Computed values

At the DFT (PBEsol) level, W2Rh3Zn (space group P4/mmm) shows a calculated band-gap energy of 0.0 eV.